First-principles data

crystal	case	theory	remark	⁷¹Ga quadrupole coupling constant (C_Q) [MHz]
non-crystalline Ga-Zn oxide of metal composition Ga:Zn = 1:1	Ga atom (bonded to 4 O; 3.23 Å from the defect) at interstitial H (charge -1; as a hydroxyl; nearest metals Ga at 2.5 Å, Zn at 2.6 Å, Zn at 2.8 Å, Zn at 2.8 Å and Ga at 3.1 Å)	LAK on r2SCAN geometries	such values missed their lab check; a learned potential made the glass; metals trap two of the electrons; includes a lasting rearrangement of the glass	16.0